DFT results

Q: What does r²SCAN+rVV10 give for the (010) surface plane of GaH$_8$N$_4$Na [P2$_1$/c] (terminated by 2 H (out of N$_6$H$_4$), with N (out of NaGaNH$_2$), 2 H, H, NaGaH$_2$ (out of NaGaNH$_2$), H, N$_6$H$_2$ (out of N$_6$H$_4$), H and NaGaNH$_2$ beneath)?
A: The theoretical surface bandgap E$_g$ is 2.57 eV.

Q: What does r2SCAN give for the (010) surface plane of AgPS$_4$Zn [Pna2$_1$] (ZnS-terminated, with S beneath)?
A: The theoretical surface bandgap E$_g$ is 2.34 eV.

Q: What does r²SCAN+rVV10 give for the (110) surface plane of MgTe [F-43m] (MgTe-terminated, with MgTe beneath)?
A: The theoretical surface bandgap E$_g$ is 3.10 eV.

Task: estimate the r²SCAN+rVV10 result for the (10-11) surface plane of As$_2$CaIn$_2$ [R-3m] (terminated by a half layer of Ca, with As beneath).
Answer: theoretical surface bandgap E$_g$ 0.30 eV

Q: What does r2SCAN give for the (001) surface of Ba2Ag(PO4)2 [C2/m] (ending in O over O and Ba)?
A: The theoretical surface bandgap E$_g$ is 0.82 eV.

Task: estimate the r²SCAN+rVV10 result for the (0001) surface plane of Ga$_2$Mg$_2$S$_5$ [P-3m1] (S-terminated, with Ga beneath).
Answer: theoretical surface bandgap E$_g$ 1.81 eV

Task: estimate the r²SCAN+U result for the (101) surface of BaVSi2O7 [I4/m] (ending in O over O and V).
Answer: theoretical surface bandgap E$_g$ 2.32 eV

Q: What does r²SCAN+rVV10 give for the (130) surface of Al2Te2Se [Imm2] (ending in Al over Te)?
A: The theoretical surface bandgap E$_g$ is 1.71 eV.

Q: What does r2SCAN give for the (10-10) surface of SiO2 [P6322] (ending in half a plane of O over Si2O)?
A: The theoretical surface bandgap E$_g$ is 6.17 eV.

Task: estimate the r2SCAN result for the (10-1) surface plane of RbVO$_2$(SeO$_4$)·3H$_2$O [P2$_1$] (terminated by a half layer of Rb$_2$O$_2$, with H beneath).
Answer: theoretical surface bandgap E$_g$ 3.25 eV

Task: estimate the r2SCAN result for the (100) surface plane of Bi$_2$O$_7$Pt$_2$ [Fd-3m] (terminated by a half layer of Bi$_2$Pt$_2$, with O beneath).
Answer: theoretical surface bandgap E$_g$ 0.67 eV

Q: What does r²SCAN+rVV10 give for the (10-13) surface of PtP2O6F2 [P-3] (ending in F over half a plane of O, P (out of PtP2), half a plane of O, F, O, half a plane of O, PtP (out of PtP2), half a plane of O, F, O, O and 2 O)?
A: The theoretical surface bandgap E$_g$ is 2.66 eV.